Simulation summary

Q: What does r2SCAN+D4 give for substitutional Br on the S site (Br_S) (next to 2 Th) in Cs2ThH2S4 [P-1, No. 2] (on 1 of 16 sublattice sites) (remark: doubtful)?
A: The net magnetic moment of the simulation cell (spin only) is 0.167 μ_B and the largest local spin magnetic moment μ_spin is 0.036 μ_B.

Task: estimate the vdW-DF2 result for substitutional Ni on the Pb site (Ni_Pb) in galena (PbS) (on 1 of 16 sublattice sites).
Answer: net magnetic moment of the simulation cell (spin only) 2 μ_B and largest local spin magnetic moment μ_spin 1.215 μ_B

Task: estimate the BEEF-vdW result for Re substituting for Zn in ilmenite-type ZnTiO3 [R-3] (1 in 8).
Answer: net magnetic moment of the simulation cell (spin only) 1 μ_B and largest local spin magnetic moment μ_spin 1.184 μ_B

Task: estimate the r²SCAN result for N substituting for O in SrRuTeO6 [P312] (1 in 18).
Answer: net magnetic moment of the simulation cell (spin only) 5 μ_B and largest local spin magnetic moment μ_spin 1.377 μ_B